Calculated properties

formula	symmetry	theory	remark	formation energy referenced to the C2/m phases of SiGe and SiC [meV/atom]
Si<sub>4</sub>GeC<sub>3</sub>	Cm	r2SCAN+SOC	doubtful: it includes the strain energy of another functional's geometry	105.5